Crystal & Case & Method & Remark & Result \\
\hline
gaseous Mo(PMe3) & name: (trimethylphosphine)molybdenum & ωB97X-D3(BJ) & a ground state's spin is unsure & Hirshfeld partial charge on molybdenum -0.19 e; Hirshfeld charge on the trimethylphosphine ligand 0.20 e; Mo Hirshfeld spin population 5.70; Hirshfeld α − β electron population of the P(CH₃)₃ ligand 0.30 \\
gaseous Mo(OAc)2⁻ & sextet, anion of: bis(acetato)molybdenum & ωB97X-D3(BJ) & a ground state's spin is unsure & Hirshfeld partial charge on molybdenum 0.18 e; Hirshfeld charge on each acetato ligand -0.59 e; Mo Hirshfeld spin population 4.66; Hirshfeld spin population on each acetato ligand 0.17 \\